Computed values

Calculations on a (100)-oriented IrNbSr surface (space group P4/nmm) (6.8 Å thick film) with MS-PBEl yield a calculated band gap of 0.00 eV.
Calculations on LaYMg4Cd2 (space group P4/mmm) with DFT-PBEsol yield a formation energy of -0.16 eV per atom.